compound, space group, system, method, result
Na3CuAl4O8, P1, -, r²SCAN, formation energy from the elements -2.62 eV per atom
Ti8Mo8C16H, P-6m2, no spin, r²SCAN, formation energy from the elements -0.57 eV per atom
SiC, Pbca, -, an optimally tuned hybrid (PBE-based), calculated optimally tuned hybrid-functional separation between the lowest direct gap and the fundamental gap 0.39 eV; tuned short-range Hartree–Fock exchange fraction 25.1 %; ⟨r²⟩ − ⟨r⟩² of the Wannier function used for tuning 2.00 Å²
HgTa2C, P63/mmc, interstitial H atom, r2SCAN+rVV10, binding energy of an extra hydrogen atom to the host lattice -0.27 eV; ΔV on adding one H atom 3.5 Å^3; net cell magnetic moment change ΔM for one added H atom 0.00 μB
ScCo4B4, P2/c, -, r²SCAN, D_calc 6.22 g cm⁻³; ΔE vs. competing phases 15 meV atom⁻¹; atomisation energy per atom 5.72 eV per atom; density of states at the Fermi level 0.25 per eV per atom
Cs3BS3(01-12) slab, R-3c, -, "G0W0@r2SCAN, with the vacuum from r2SCAN", ionisation energy of the most stable surface (G₀W₀) 5.18 eV; G0W0 electron affinity 1.04 eV
P2Te3O14, R-3m, -, r2SCAN+D4, total magnetic moment per atom 0.00 μ_B/atom
SrHfN2, P4/nmm, "start: r²SCAN, carriers: holes", "G0W0@r2SCAN, with spin-orbit coupling where it matters, averaged at 300 K, over all directions", ⟨m_h*⟩ (G₀W₀) 0.66 m0
Ga14MnSiAs16(011) slab, Cm, -, r²SCAN, surface energy γ 0.70 J/m²
HfIn2I6, P21/c, -, r2SCAN+rVV10, compression modulus 15 GPa
LiB18N18, P3m1, no spin, r2SCAN+D4, formation energy from the elements -1.31 eV per atom
CaNa3Cs4SbTe3, P21/m, -, G0W0@r2SCAN, calculated G0W0 band gap 2.68 eV